First-principles data

formula; symmetry; theory; computed difference between the minimum direct gap and the fundamental band gap of the freestanding monolayer [eV]; depth of the highest occupied state below the vacuum level in an isolated layer [eV]; vacuum-level shift from one side of a freestanding layer to the other [eV]; computed band gap increase from bulk to freestanding monolayer [eV]; net magnetic moment per unit area of a freestanding monolayer [μB per nm²]
1T-PtTe₂; -; r²SCAN+D4; 0.55; 4.87; 0.00; 0.80; 0
Tl₄OF₂; I4̄2m, tetragonal; vdW-DF-cx; 0.11; 5.11; 0.00; 1.38; 0
CdTl₂O₂Cl₄; C2/m, monoclinic; r²SCAN+rVV10; 0.34; 7.83; 0.00; 0.34; 0